Calculated properties

r2SCAN+rVV10 run on Tl4CsSb2 [R-3m] finished: majority-minus-minority spin polarisation of the current = 0.00 %, root mean square Fermi velocity = 6.15 10⁵ m/s, smallest principal plasma frequency = 1.20 eV, electron mean free path–resistivity product λρ_0 = 28.6 10⁻¹⁶ Ω m², ρ × λ (best axis) = 20.5 10⁻¹⁶ Ω m², resistivity scaling figure of merit ρ0 × λ (worst axis) = 138.3 10⁻¹⁶ Ω m²
r2SCAN run on NiSrGe2 [Cmcm] finished: majority-minus-minority spin polarisation of the current = 0.00 %, smallest principal plasma frequency = 3.16 eV, ωp (maximum over directions) = 5.40 eV, electron mean free path–resistivity product λρ_0 = 14.0 10⁻¹⁶ Ω m², ρ × λ (best axis) = 9.8 10⁻¹⁶ Ω m², resistivity scaling figure of merit ρ0 × λ (worst axis) = 25.4 10⁻¹⁶ Ω m²
r2SCAN run on Ta3Te2 [R32] finished: majority-minus-minority spin polarisation of the current = 0.00 %, smallest principal plasma frequency = 2.66 eV, ωp (maximum over directions) = 2.79 eV, electron mean free path–resistivity product λρ_0 = 18.5 10⁻¹⁶ Ω m², ρ × λ (best axis) = 18.0 10⁻¹⁶ Ω m², resistivity scaling figure of merit ρ0 × λ (worst axis) = 19.5 10⁻¹⁶ Ω m²
r2SCAN run on ThSi2-type BaGe2 [I41/amd] finished: majority-minus-minority spin polarisation of the current = 0.00 %, smallest principal plasma frequency = 2.28 eV, ωp (maximum over directions) = 2.94 eV, electron mean free path–resistivity product λρ_0 = 32.3 10⁻¹⁶ Ω m², ρ × λ (best axis) = 28.4 10⁻¹⁶ Ω m², resistivity scaling figure of merit ρ0 × λ (worst axis) = 44.5 10⁻¹⁶ Ω m²
r2SCAN run on Ti6Si2B [P-62m] finished: majority-minus-minority spin polarisation of the current = 0.00 %, smallest principal plasma frequency = 1.86 eV, ωp (maximum over directions) = 4.46 eV, electron mean free path–resistivity product λρ_0 = 17.6 10⁻¹⁶ Ω m², ρ × λ (best axis) = 8.0 10⁻¹⁶ Ω m², resistivity scaling figure of merit ρ0 × λ (worst axis) = 44.1 10⁻¹⁶ Ω m²
r2SCAN run on ordered Hf0.75Ti0.25C [Pm-3m] finished: majority-minus-minority spin polarisation of the current = 0.00 %, smallest principal plasma frequency = 3.37 eV, ωp (maximum over directions) = 3.37 eV, electron mean free path–resistivity product λρ_0 = 30.7 10⁻¹⁶ Ω m², ρ × λ (best axis) = 30.7 10⁻¹⁶ Ω m², resistivity scaling figure of merit ρ0 × λ (worst axis) = 30.7 10⁻¹⁶ Ω m²
r2SCAN run on Bi4Cd3Ba2 [Cmce] finished: majority-minus-minority spin polarisation of the current = 0.00 %, smallest principal plasma frequency = 1.19 eV, ωp (maximum over directions) = 4.30 eV, electron mean free path–resistivity product λρ_0 = 40.6 10⁻¹⁶ Ω m², ρ × λ (best axis) = 19.7 10⁻¹⁶ Ω m², resistivity scaling figure of merit ρ0 × λ (worst axis) = 134.6 10⁻¹⁶ Ω m²
r2SCAN run on InNb2B [P63/mmc] finished: majority-minus-minority spin polarisation of the current = 0.00 %, smallest principal plasma frequency = 3.00 eV, ωp (maximum over directions) = 3.03 eV, electron mean free path–resistivity product λρ_0 = 28.4 10⁻¹⁶ Ω m², ρ × λ (best axis) = 28.1 10⁻¹⁶ Ω m², resistivity scaling figure of merit ρ0 × λ (worst axis) = 29.0 10⁻¹⁶ Ω m²
r2SCAN run on half-Heusler PdMgSb [F-43m] finished: majority-minus-minority spin polarisation of the current = 0.00 %, smallest principal plasma frequency = 6.33 eV, ωp (maximum over directions) = 6.33 eV, electron mean free path–resistivity product λρ_0 = 11.4 10⁻¹⁶ Ω m², ρ × λ (best axis) = 11.4 10⁻¹⁶ Ω m², resistivity scaling figure of merit ρ0 × λ (worst axis) = 11.4 10⁻¹⁶ Ω m²
r2SCAN+rVV10 run on Au2Mg [Pnma] finished: majority-minus-minority spin polarisation of the current = 0.00 %, root mean square Fermi velocity = 11.25 10⁵ m/s, smallest principal plasma frequency = 6.82 eV, electron mean free path–resistivity product λρ_0 = 11.6 10⁻¹⁶ Ω m², ρ × λ (best axis) = 10.8 10⁻¹⁶ Ω m², resistivity scaling figure of merit ρ0 × λ (worst axis) = 12.1 10⁻¹⁶ Ω m²
r2SCAN run on Ir2TiAl [I4/mmm] finished: majority-minus-minority spin polarisation of the current = 0.00 %, smallest principal plasma frequency = 1.30 eV, ωp (maximum over directions) = 8.22 eV, electron mean free path–resistivity product λρ_0 = 15.9 10⁻¹⁶ Ω m², ρ × λ (best axis) = 5.6 10⁻¹⁶ Ω m², resistivity scaling figure of merit ρ0 × λ (worst axis) = 219.7 10⁻¹⁶ Ω m²
r2SCAN run on Sr2Pd3In [R-3m] finished: majority-minus-minority spin polarisation of the current = 0.00 %, smallest principal plasma frequency = 3.69 eV, ωp (maximum over directions) = 4.47 eV, electron mean free path–resistivity product λρ_0 = 18.4 10⁻¹⁶ Ω m², ρ × λ (best axis) = 14.4 10⁻¹⁶ Ω m², resistivity scaling figure of merit ρ0 × λ (worst axis) = 21.4 10⁻¹⁶ Ω m²
r2SCAN run on OsSrSi [P4/nmm] finished: majority-minus-minority spin polarisation of the current = 0.00 %, smallest principal plasma frequency = 0.68 eV, ωp (maximum over directions) = 2.47 eV, electron mean free path–resistivity product λρ_0 = 40.5 10⁻¹⁶ Ω m², ρ × λ (best axis) = 28.5 10⁻¹⁶ Ω m², resistivity scaling figure of merit ρ0 × λ (worst axis) = 264.7 10⁻¹⁶ Ω m²
r2SCAN run on 3R-NbSe2 finished: majority-minus-minority spin polarisation of the current = 0.00 %, smallest principal plasma frequency = 0.98 eV, ωp (maximum over directions) = 3.32 eV, electron mean free path–resistivity product λρ_0 = 17.6 10⁻¹⁶ Ω m², ρ × λ (best axis) = 12.1 10⁻¹⁶ Ω m², resistivity scaling figure of merit ρ0 × λ (worst axis) = 177.8 10⁻¹⁶ Ω m²
r2SCAN run on Nb3B4 [Immm] finished: majority-minus-minority spin polarisation of the current = 0.00 %, smallest principal plasma frequency = 5.27 eV, ωp (maximum over directions) = 6.26 eV, electron mean free path–resistivity product λρ_0 = 10.9 10⁻¹⁶ Ω m², ρ × λ (best axis) = 8.9 10⁻¹⁶ Ω m², resistivity scaling figure of merit ρ0 × λ (worst axis) = 13.0 10⁻¹⁶ Ω m²
r2SCAN run on Sr2Ga [C2/m] finished: majority-minus-minority spin polarisation of the current = 0.00 %, smallest principal plasma frequency = 1.66 eV, ωp (maximum over directions) = 2.38 eV, electron mean free path–resistivity product λρ_0 = 36.8 10⁻¹⁶ Ω m², ρ × λ (best axis) = 31.6 10⁻¹⁶ Ω m², resistivity scaling figure of merit ρ0 × λ (worst axis) = 51.0 10⁻¹⁶ Ω m²
r2SCAN run on Cu3GeSe4 [I-42m] finished: majority-minus-minority spin polarisation of the current = 0.00 %, smallest principal plasma frequency = 2.94 eV, ωp (maximum over directions) = 3.01 eV, electron mean free path–resistivity product λρ_0 = 22.3 10⁻¹⁶ Ω m², ρ × λ (best axis) = 21.6 10⁻¹⁶ Ω m², resistivity scaling figure of merit ρ0 × λ (worst axis) = 23.7 10⁻¹⁶ Ω m²
r2SCAN run on YCu4Si3 [P4/mmm] finished: majority-minus-minority spin polarisation of the current = 0.00 %, smallest principal plasma frequency = 5.27 eV, ωp (maximum over directions) = 6.40 eV, electron mean free path–resistivity product λρ_0 = 11.9 10⁻¹⁶ Ω m², ρ × λ (best axis) = 10.8 10⁻¹⁶ Ω m², resistivity scaling figure of merit ρ0 × λ (worst axis) = 14.6 10⁻¹⁶ Ω m²
r2SCAN run on ReTiSi [P-62m] finished: majority-minus-minority spin polarisation of the current = 0.00 %, smallest principal plasma frequency = 1.74 eV, ωp (maximum over directions) = 3.15 eV, electron mean free path–resistivity product λρ_0 = 35.7 10⁻¹⁶ Ω m², ρ × λ (best axis) = 19.6 10⁻¹⁶ Ω m², resistivity scaling figure of merit ρ0 × λ (worst axis) = 60.7 10⁻¹⁶ Ω m²
r2SCAN+rVV10 run on TcMg [P4/nmm] finished: majority-minus-minority spin polarisation of the current = 0.00 %, root mean square Fermi velocity = 5.48 10⁵ m/s, smallest principal plasma frequency = 1.67 eV, electron mean free path–resistivity product λρ_0 = 15.0 10⁻¹⁶ Ω m², ρ × λ (best axis) = 10.6 10⁻¹⁶ Ω m², resistivity scaling figure of merit ρ0 × λ (worst axis) = 92.4 10⁻¹⁶ Ω m²
r2SCAN run on Al10Fe2Y [Cmcm] finished: majority-minus-minority spin polarisation of the current = 0.00 %, smallest principal plasma frequency = 1.01 eV, ωp (maximum over directions) = 1.96 eV, electron mean free path–resistivity product λρ_0 = 50.0 10⁻¹⁶ Ω m², ρ × λ (best axis) = 32.6 10⁻¹⁶ Ω m², resistivity scaling figure of merit ρ0 × λ (worst axis) = 95.8 10⁻¹⁶ Ω m²
r2SCAN+rVV10 run on Ti2MgO4 [Cmcm] finished: majority-minus-minority spin polarisation of the current = 0.00 %, root mean square Fermi velocity = 2.66 10⁵ m/s, smallest principal plasma frequency = 1.01 eV, electron mean free path–resistivity product λρ_0 = 23.1 10⁻¹⁶ Ω m², ρ × λ (best axis) = 14.8 10⁻¹⁶ Ω m², resistivity scaling figure of merit ρ0 × λ (worst axis) = 97.7 10⁻¹⁶ Ω m²
r2SCAN run on C49 HfGe2 finished: majority-minus-minority spin polarisation of the current = 0.00 %, smallest principal plasma frequency = 2.46 eV, ωp (maximum over directions) = 4.44 eV, electron mean free path–resistivity product λρ_0 = 22.7 10⁻¹⁶ Ω m², ρ × λ (best axis) = 16.7 10⁻¹⁶ Ω m², resistivity scaling figure of merit ρ0 × λ (worst axis) = 45.4 10⁻¹⁶ Ω m²
r2SCAN run on ScTi [P-6m2] finished: majority-minus-minority spin polarisation of the current = 0.00 %, smallest principal plasma frequency = 2.50 eV, ωp (maximum over directions) = 2.60 eV, electron mean free path–resistivity product λρ_0 = 17.7 10⁻¹⁶ Ω m², ρ × λ (best axis) = 14.7 10⁻¹⁶ Ω m², resistivity scaling figure of merit ρ0 × λ (worst axis) = 19.7 10⁻¹⁶ Ω m²